1. trigonal LaInGe2 (space group No. 164): LDA calculated band gap 0.00 eV
2. Pt7Ni2 (space group P-31m), at 2.5 GPa: r2SCAN magnetization M 0.44 Bohr magnetons per atom
3. Cs4HgP2 (space group R-3m): r2SCAN wavenumber of the lowest-lying optical phonon at the Brillouin zone centre (negative if imaginary) 31.46 cm-1, Tr(κL)/3 at 300 K 0.661 W m⁻¹ K⁻¹, phonon thermal conductivity perpendicular to the c-axis at 300 K 0.678 W m⁻¹ K⁻¹, lattice thermal conductivity in the c direction at 300 K 0.627 W m⁻¹ K⁻¹, lattice thermal conductivity (κxx + κyy + κzz)/3 at 300 K with one isotope per element 0.661 W m⁻¹ K⁻¹
4. tetragonal Ti3C2N (space group No. 139): HSE06 bulk modulus 291 GPa
5. monoclinic ordered ZnGa0.5Al0.5 (space group No. 12): PBEsol cell volume per atom 15.4 A^3/atom
6. orthorhombic SnPSe (space group No. 71): PET-OMat-S (machine-learned potential) wavenumber of the lowest-lying optical phonon at the Brillouin zone centre (negative if imaginary) -54.75 cm-1
7. tetragonal AgLi2PS4 (space group No. 121), +2.25% shear strain between [100] and [001]: optB86b-vdW E(ε) − E(0) 0.511 meV atom⁻¹, τ 0.371 GPa
8. TaAl2W3 (space group P4/mmm): PET-OMat-S (machine-learned potential) (remark: without LO-TO splitting) highest-frequency Γ mode without LO–TO splitting 342 cm-1